PBEsol predicts that Cd1 Hg2 Mg1 Se4 (Cm, monoclinic) has a lowest optical phonon at the zone centre (negative if imaginary) of 22.25 cm⁻¹.